| Compound | Space group | System | Functional | Remark | Result |
|---|---|---|---|---|---|
| TiSi2 | Cmcm | V on Ti's site | r2SCAN meta-GGA | not checked against measurements | solution energy (against bulk V and bulk Ti) 0.92 eV |
| interstitial Bi in amorphous Ta50Si20N30 | - | starting positions at the largest voids, after relaxation, mean over sites | RPBE on r2SCAN geometries | not checked against measurements; a learned potential made the glass; an estimate, as the glass settled further at some sites | solution energy (against bulk Bi) 2.22 eV |
| Mo3Al | Pm-3n, #223 | Nb atom occupying a Mo lattice site (Nb_Mo) | PBEsol on r2SCAN geometries | not checked against measurements | solution energy (against bulk Nb and bulk Mo) -0.14 eV |
| TiC | Fm-3m | Cd on C's site | PBEsol on r2SCAN geometries | not checked against measurements | solution energy (against bulk Cd and diamond) 5.47 eV |
| hafnium monocarbide | Fm-3m, #225 | Mg atom occupying a Hf lattice site (Mg_Hf) | PBEsol on r2SCAN geometries | not checked against measurements | solution energy (against bulk Mg and bulk Hf) 4.75 eV |
| interstitial Pt in amorphous Al2O3 | - | defect charge +1, E_F at mid-gap, mean over cells (lowest-energy site in each) | r2SCAN+rVV10 on r2SCAN geometries | not checked against measurements; a learned potential made the glass | solution energy (against bulk Pt) 3.38 eV; solution energy (against a free Pt atom) -2.73 eV |
| added Ta atom in a-SiCN:H (H content 39 at.%) | - | defect charge +1, E_F at mid-gap, mean over cells (lowest-energy site in each) | HSE06 on r2SCAN geometries | not checked against measurements; the glass is a bond-switching model | solution energy (against a free Ta atom) -5.42 eV |
| Ta5N6 | P63/mcm | interstitial Mg | r2SCAN meta-GGA | not checked against measurements; the ideal crystal is unstable in this method | solution energy (against bulk Mg) -0.25 eV |
| TiSi2O6 in non-crystalline form | - | one HCl molecule, energetically preferred site in one glass model, centered 2.96 Å from the nearest atom of the unperturbed network, closest approach H–O at 2.02 Å | r2SCAN on r2SCAN+rVV10 geometries | not checked against measurements; a learned potential made the glass; for the intact gas, which may also react with the glass | solution energy (from the free gas, negative if bound) -0.20 eV |
| Ti2CN | I41/amd, #141 | fluorine trapped by the nitrogen vacancy, F coordinated by 6 Ti, vacancy formation energy included, F referenced to F2 gas and removed N to elemental N | r2SCAN+rVV10 on rescaled r2SCAN geometries | not checked against measurements | solution energy (without zero-point energy) -0.97 eV; solution energy (with zero-point energy from r2SCAN) -0.95 eV |
| titanium diboride | P6/mmm, #191 | Re atom occupying a Ti lattice site (Re_Ti), chemical potentials bounded by the elemental phases or spontaneous vacancy formation, competing compounds not considered | RPBE on r2SCAN geometries | not checked against measurements; may not be converged with the cell's size | solution energy (Ti-rich, Re from bulk Re) 3.04 eV; solution energy (B-rich, Re from bulk Re) -0.07 eV |
| interstitial Ni in amorphous In2O3 | - | defect charge +3, E_F at mid-gap, mean over cells (lowest-energy site in each) | r2SCAN meta-GGA | not checked against measurements; a learned potential made the glass | solution energy (against bulk Ni) -1.96 eV; solution energy (against a free Ni atom) -6.56 eV |
| Ru2Al3 | I4/mmm, #139 | Zr atom occupying a Ru lattice site (Zr_Ru), chemical potentials bounded by the elemental phases or spontaneous vacancy formation, competing compounds not considered | optB86b-vdW on r2SCAN geometries | not checked against measurements | solution energy (Ru-rich, Zr from bulk Zr) 1.43 eV; solution energy (Al-rich, Zr from bulk Zr) -0.24 eV |
| diniobium nitride | P-31m, #162 | Sb atom occupying a Nb lattice site (Sb_Nb) | RPBE on r2SCAN geometries | not checked against measurements | solution energy (against bulk Sb and bulk Nb) 3.68 eV |
| an extra Na atom in amorphous Ni60Nb40 | - | relaxed from the largest voids, mean over sites | PBEsol on r2SCAN geometries | not checked against measurements; a learned potential made the glass | solution energy (against bulk Na) 2.75 eV; solution energy at the easiest hop's saddle (against bulk Na) 4.87 eV |
| an extra Co atom in phosphosilicate glass with one P to eight Si | - | charge -1, Fermi level at mid-gap, mean over cells' lowest sites | r2SCAN meta-GGA | not checked against measurements; the glass is a bond-switching model | solution energy (against bulk Co) 3.68 eV; solution energy (against a free Co atom) -0.95 eV |